Computed values

## MeOH adsorbed on α-cristobalite SiO2(101) with 4.9 Cl per nm², coverage 0.61 per nm², intact
r2SCAN+rVV10 results
d_min(O_ads···Si_surf), nonbonded: 3.05 angstrom
largest change in carbon-hydrogen bond length on adsorption: -0.006 angstrom
largest change in carbon-oxygen bond length on adsorption: 0.004 angstrom
largest change in oxygen-hydrogen bond length on adsorption: 0.003 angstrom